Simulation summary

Within r2SCAN+rVV10, one Xe atom in amorphous SiBCN network in which 8% of the atoms are hydrogen (simulation cell Si$_{28}$B$_{24}$N$_{54}$C$_8$H$_{10}$) (at one cell's lowest site, centred 3.09 Å from the nearest atom of the undisturbed glass, closest contact Xe to H 3.10 Å, at rest) (remark: the glass is a bond-switching model) is found to have a xenon partial charge from Bader analysis of 0.01 e, a maximum atomic displacement of the glass of 0.02 Å and a strain energy of the glass network of 0.00 eV.